crystal, space group, case, method, remark, result
HfZrO4 (hafnium zirconate), #7, "Al-La pair (AlHf–LaZr), polar orthorhombic phase, Hf and Zr in alternate (001) planes, charge -1, spin 1/2, about C1 symmetry, nucleus: La with 8 O at 2.32 to 2.75 Å, part of the defect, 2.5 Å from the atom with the most spin", HSE06, this charge is never the stable one, local spin population from Voronoi analysis 0.012 electrons; PAW-sphere s spin population of the atom 0.001 electrons; p-orbital spin population in the atom's PAW sphere 0.007 electrons; d-orbital spin population in the atom's PAW sphere 0.002 electrons; Nf↑ − Nf↓ in the atom's PAW sphere 0.002 electrons
hexagonal lanthanum(III) oxide, #164, "Ge-H pair (Ge(La)–H(i)), charge +1, spin 1/2, about Cs symmetry, nucleus: La with 7 O at 2.34 to 2.68 Å, 3.46 Å from the atom with the most spin, mean of 2 alike", r2SCAN on HSE06 geometries, this charge is never the stable one, local spin population from Voronoi analysis 0.006 electrons
monoclinic HfO2, P21/c, "Lu on Hf's site next to W on Hf's site, charge 0, spin 1/2, about C1 symmetry, nucleus: Hf with 7 O at 2.04 to 2.23 Å, 3.41 Å from the atom with the most spin", r2SCAN on HSE06 geometries, -, local spin population from Voronoi analysis 0.007 electrons
monoclinic zirconium oxide, -, "Sc-Ti pair (ScZr–TiZr), charge 0, spin 1/2, about C1 symmetry, nucleus: Sc with 7 O at 2.12 to 2.34 Å, part of the defect, 2.19 Å from the atom with the most spin", r2SCAN on HSE06 geometries, "a lower, rearranged state exists", local spin population from Voronoi analysis -0.010 electrons
α-Al2O3, R-3c, "F on O's site next to La on Al's site, charge 0, spin 1/2, about C1 symmetry, nucleus: F with 1 Al at 1.75 Å and 1 La at 2.22 Å, part of the defect, 2.72 Å from the atom with the most spin", PBEsol on HSE06 geometries, this charge is never the stable one, local spin population from Voronoi analysis 0.118 electrons
diamond cubic Si, Fd-3m, "In on Si's site next to interstitial Co, charge 0, spin 1, about C3v symmetry, nucleus: Si with 4 Si at 2.35 to 2.36 Å, 4.52 Å from the atom with the most spin, mean of 3 alike", r2SCAN on HSE06 geometries, -, local spin population from Voronoi analysis 0.007 electrons
germanium-I, -, "Fe interstitial (Fe(i)), at the measured lattice, charge +1, spin 3/2, about C3v symmetry, nucleus: Ge with 4 Ge at 2.45 to 2.52 Å and 1 Fe at 2.52 Å, 2.52 Å from the atom with the most spin, mean of 3 alike", HSE06, -, local spin population from Voronoi analysis 0.020 electrons; PAW-sphere s spin population of the atom 0.001 electrons; p-orbital spin population in the atom's PAW sphere 0.012 electrons; d-orbital spin population in the atom's PAW sphere -0.003 electrons
wurtzite aluminium nitride, -, "Au at the Al position (AuAl), charge +2, spin 1, about C3v symmetry, nucleus: Al with 4 N at 1.86 to 1.92 Å, 1.92 Å from the atom with the most spin, mean of 3 alike", HSE06, -, local spin population from Voronoi analysis -0.001 electrons; PAW-sphere s spin population of the atom -0.001 electrons; p-orbital spin population in the atom's PAW sphere -0.003 electrons; d-orbital spin population in the atom's PAW sphere 0.002 electrons
cubic gallium(III) phosphide, -, "Au at the Ga position (AuGa), charge +1, spin 3/2, about Td symmetry, nucleus: P with 3 Ga at 2.36 to 2.37 Å and 1 Au at 2.42 Å, 2.42 Å from the atom with the most spin, mean of 4 alike", r2SCAN on HSE06 geometries, the ground state is unsure, local spin population from Voronoi analysis 0.309 electrons
rutile stannic oxide, -, "Cd at the Sn position (CdSn), charge 0, spin 1, about D2h symmetry, nucleus: Sn with 6 O at 2.06 Å, 7.07 Å from the atom with the most spin, mean of 2 alike", DD-PBE0 on HSE06 geometries, -, local spin population from Voronoi analysis 0.001 electrons
cubic Y2O3, Ia-3, "Zn on Y's site, charge 0, spin 1/2, on the Y site with 6 O at a mean 2.28 Å, about C1 symmetry, nucleus: Y with 6 O at 2.25 to 2.29 Å, 2.26 Å from the atom with the most spin", r2SCAN on HSE06 geometries, "a lower, rearranged state exists", local spin population from Voronoi analysis -0.013 electrons
wurtzite GaN, P63mc, "Li on Ga's site next to P on N's site, charge -1, spin 1/2, about C3v symmetry, nucleus: P with 3 Ga at 2.24 Å and 1 Li at 2.37 Å, part of the defect and with the most spin", PBEsol on HSE06 geometries, -, local spin population from Voronoi analysis 0.417 electrons
h-boron nitride, #194, "B-vacancy pair (BN–VN), at the measured lattice, charge 0, spin 1/2, about Cs symmetry, nucleus: B with 1 N at 1.49 Å and 1 B at 1.63 Å, 1.63 Å from the atom with the most spin", r2SCAN on HSE06 geometries, -, local spin population from Voronoi analysis 0.224 electrons
beta-carborundum, -, "Cu at the Si position (CuSi), 3C polytype, charge 0, spin 3/2, about Td symmetry, nucleus: Si with 4 C at 1.88 to 1.89 Å, 5.34 Å from the atom with the most spin, mean of 12 alike", r2SCAN on HSE06 geometries, -, local spin population from Voronoi analysis -0.001 electrons
wurtzite ZnO, P63mc, "Cu on Zn's site next to Ga on Zn's site, charge +1, spin 1/2, about C1 symmetry, nucleus: Cu with 4 O at 1.91 to 2.20 Å, part of the defect and with the most spin", DD-PBE0 on HSE06 geometries, -, local spin population from Voronoi analysis 0.779 electrons
hafnon (hafnium orthosilicate), -, "La-P pair (LaHf–PSi), charge +1, spin 1/2, about C2v symmetry, nucleus: P with 4 O at 1.53 to 1.54 Å, part of the defect, 5.31 Å from the atom with the most spin", HSE06, -, local spin population from Voronoi analysis 0.000 electrons